DFT results

With r2SCAN+rVV10, we obtain for In$_{2}$Eu$_{3}$P$_{4}$ (space group Pnnm) an atomisation energy per atom of 4.02 eV/atom.
Calculations on CuBa$_{2}$TeO$_{6}$ (space group C2/m) with r²SCAN yield an atomisation energy per atom of 4.73 eV/atom.
With RPA, we obtain for Rh$_{2}$Si (space group Pnma) (single point on the r2SCAN geometry) an atomisation energy per atom of 5.93 eV/atom.
Experiment gives PbO (P4/nmm) a cohesive energy of 3.4214 eV per atom (red, 0 K). Calculations on PbO (space group P4/nmm) with r2SCAN+rVV10 yield an atomisation energy per atom of 4.25 eV/atom.
Calculations on Sc$_{2}$Cu$_{2}$Sr$_{3}$O$_{5}$S$_{2}$ (space group I4/mmm) with r²SCAN yield an atomisation energy per atom of 5.61 eV/atom.
With r2SCAN+rVV10, we obtain for 211 MAX phase AlTa$_{2}$C an atomisation energy per atom of 7.63 eV/atom.
With r²SCAN, we obtain for Ca4Al6WO16 (space group I-43m) an atomisation energy per atom of 6.25 eV/atom.
Calculations on pyrite-type osmium ditelluride with r²SCAN yield an atomisation energy per atom of 4.33 eV/atom.
Calculations on Pb2O3 (space group P21/c) with r²SCAN yield an atomisation energy per atom of 3.93 eV/atom.
Calculations on yttrium chromate(V) (space group I4$_{1}$/amd) with r²SCAN yield an atomisation energy per atom of 6.00 eV/atom.
With r2SCAN+rVV10, we obtain for sinoite (disilicon dinitride oxide) an atomisation energy per atom of 6.29 eV/atom.
With r2SCAN+rVV10, we obtain for Nb$_{2}$Rb$_{3}$AsSe$_{11}$ (space group Cc) an atomisation energy per atom of 3.74 eV/atom.
In experiments on Li2S (Fm-3m), the cohesive energy is 247.9 kcal/mol, or 3.583 eV per atom (experimental atomization energy per formula unit). With r2SCAN+rVV10, we obtain for cubic lithium sulfide an atomisation energy per atom of 3.62 eV/atom.
Calculations on Zr$_{5}$Ge$_{3}$ (space group P6$_{3}$/mcm) with r²SCAN yield an atomisation energy per atom of 5.89 eV/atom.
With r²SCAN, we obtain for potassium tetraborate (space group P$\bar{1}$) an atomisation energy per atom of 6.13 eV/atom.
With RPA, we obtain for Heusler Co2TiAl (space group Fm-3m) (on the r2SCAN structure) an atomisation energy per atom of 4.54 eV/atom.
Calculations on B27 titanium monosilicide with r2SCAN+rVV10 yield an atomisation energy per atom of 5.68 eV/atom.
In the lab, AgBr (Fm-3m) shows a cohesive energy of 119 kcal/mol (six-coordinate structure). With AFQMC, we obtain for rock-salt AgBr (space group Fm-3m) (on the r2SCAN structure) an atomisation energy per atom of 2.65 eV/atom.
Calculations on ThMn12-type titanium beryllide with r²SCAN yield an atomisation energy per atom of 4.02 eV/atom.
With r2SCAN+rVV10, we obtain for Mn$_{2}$SrAs$_{2}$ (space group P$\bar{3}$m1) an atomisation energy per atom of 3.92 eV/atom.
With r²SCAN, we obtain for layered lithium cobalt oxide (space group R$\bar{3}$m) an atomisation energy per atom of 4.75 eV/atom.
With r²SCAN, we obtain for cadmium metasilicate (space group P2$_{1}$/c) an atomisation energy per atom of 5.19 eV/atom.
Calculations on PbBrF (space group P4/nmm) with r²SCAN yield an atomisation energy per atom of 3.52 eV/atom.
Calculations on Ca$_{5}$B$_{3}$O$_{9}$F (space group Cm) with r2SCAN+rVV10 yield an atomisation energy per atom of 6.41 eV/atom.
With r²SCAN, we obtain for ytterbium telluride (space group Fm$\bar{3}$m) an atomisation energy per atom of 3.97 eV/atom.
Calculations on gupeiite (triiron silicide) with r²SCAN yield an atomisation energy per atom of 4.87 eV/atom.
Calculations on CeNi2Al3 (space group P6/mmm) with r2SCAN+rVV10 yield an atomisation energy per atom of 4.83 eV/atom.
Experimentally, SnSe2 (P-3m1) has a cohesive energy of 3.03 eV per atom (heats of formation). Calculations on 1T-SnSe2 (space group P-3m1) with r²SCAN yield an atomisation energy per atom of 3.20 eV/atom.
Calculations on PbFCl-type lanthanum oxychloride with r²SCAN yield an atomisation energy per atom of 6.19 eV/atom.
With r2SCAN+rVV10, we obtain for PbRh (space group P6/mmm) an atomisation energy per atom of 4.60 eV/atom.
Calculations on lead tetraborate (space group Pmn2$_{1}$) with r²SCAN yield an atomisation energy per atom of 6.33 eV/atom.
With r²SCAN, we obtain for CuNb3O8 (space group P21/c) an atomisation energy per atom of 6.38 eV/atom.